First-principles data

When gaseous SnCl4(NH3) is calculated with PBE0-D3(BJ), the dipole moment is 5.85 D, the HOMO energy is -8.77 eV, the calculated HOMO-LUMO gap is 6.13 eV, the zero-point energy is 115.1 kJ/mol, the standard entropy at 298 K is 423 J/(mol K) and the harmonic wavenumber of the strongest infrared band is 1210 cm-1.